First-principles data

Within rev-vdW-DF2, BiISe in Pnma is found to have a magnetic moment of 0.0 Bohr magnetons per atom. Within r2SCAN, Na3O18P6Y in P312 is found to have a magnetic moment of 0.0 Bohr magnetons per atom. Within r²SCAN+U, Co2Fe3K5O10 in I-4 is found to have a magnetic moment of 0.1 Bohr magnetons per atom. Within r²SCAN+rVV10, Fe2HfBr10 in P-1 is found to have a magnetic moment of 0.0 Bohr magnetons per atom. HfSb4Zr4 in Cmcm was studied in r2SCAN, where its magnetic moment equals 0.0 Bohr magnetons per atom. Within r2SCAN, KMnO4 in Pnma is found to have a magnetic moment of 0.0 Bohr magnetons per atom. Ba3Re2O7 in I4/mmm was studied in r²SCAN+rVV10, where its magnetic moment equals 0.0 Bohr magnetons per atom. B2F2HgO3 in C2 was studied in r²SCAN+rVV10, where its magnetic moment equals 0.0 Bohr magnetons per atom. Within r2SCAN, EuHfO3 in Pm-3m is found to have a magnetic moment of 1.4 Bohr magnetons per atom. Mg3Nd2Te5 in P3m1 was studied in r²SCAN+rVV10 (remark: 4f moments left out), where its magnetic moment equals 0.0 Bohr magnetons per atom. K2Ni3O4 in Fddd was studied in r²SCAN+rVV10, where its magnetic moment equals 0.0 Bohr magnetons per atom. Br5Nb in P63/mmc was studied in HSE06+D3, where its magnetic moment equals 0.0 Bohr magnetons per atom. Within PBEsol, AgNO3 in Pnma is found to have a magnetic moment of 0.0 Bohr magnetons per atom. GdNi3Sn3Ti2 in P3m1 was studied in r2SCAN, where its magnetic moment equals 0.0 Bohr magnetons per atom. hexagonal Li3P was studied in PBE, where its magnetic moment equals 0.0 Bohr magnetons per atom. Ba2NbO6Sc in R-3m was studied in r2SCAN, where its magnetic moment equals 0.0 Bohr magnetons per atom.